DFT-PBEsol predicts that Sc2GeTe (#194) has a cell volume per atom of 22 Å^3/atom.
hybrid DFT (HSE06) predicts that the (010) surface plane of CuAl2 (#11) (7.0 Å slab) has a computed bandgap energy of 0.0 eV. Experiment gives bulk CuAl2 (CuAl2 type, I4/mcm) a band gap of 0 eV (a metal, no gap).